First-principles data

DFT-PBEsol gives NaAcFeH<sub>6</sub> (space group P3m1, No. 156) a bulk modulus of 59 GPa.
DFT-PBEsol gives NiCo<sub>2</sub> (space group Fd-3m, No. 227) a bulk modulus of 207 GPa.
DFT-r2SCAN gives FePtSe4 (space group P21/c) (on the lattice of FeNiSe4) a bulk modulus of 147 GPa.
PET-MAD-S 1.6 (machine-learned potential) gives VMo<sub>3</sub>Au<sub>2</sub> (space group P1, No. 1) a bulk modulus of 185 GPa.
DFT-HSE06 gives Ti<sub>3</sub>GeO (space group Pm-3m, No. 221) (remark: doubtful) a bulk modulus of 140 GPa.
DFT-r2SCAN gives cubic antiperovskite Ca3GeO (space group Pm-3m) a bulk modulus of 65 GPa.
vdW-DF2 predicts that COS (carbonyl sulphide) (space group R3m, No. 160) has a bulk modulus of 8 GPa.
SevenNet-l3i5 (machine-learned potential) predicts that Sc2Ti2PSb (space group I4mm) has a bulk modulus of 88 GPa.
DFT-PBEsol predicts that Ru2CuAl6 (space group Immm) has a bulk modulus of 114 GPa.
DFT (LDA) predicts that Co<sub>2</sub>PtMn (space group Pmmm, No. 47) (remark: not the ground state; doubtful) has a bulk modulus of 266 GPa.
DFT-PBEsol predicts that ZnCdSe<sub>2</sub> (space group R3m, No. 160) has a bulk modulus of 57 GPa.
DFT (LDA) gives AgTaO3 (space group Pm-3m) (on the lattice of KTaO3) a bulk modulus of 215 GPa.